Computed values

tetragonal potassium bismuth zirconium oxide (KBiZr$_2$O$_6$) (space group #99) was studied in DFT (PBEsol), where its V/N equals 14 Å³/atom.